Q: What does DFT-r2SCAN give for CoFe4Ge2 [R-3m, #166]?
A: The modulus of the germanium nuclear quadrupole coupling e²Qq/h is 21.6 MHz and the highest NQR transition frequency for Ge is 3.60 MHz.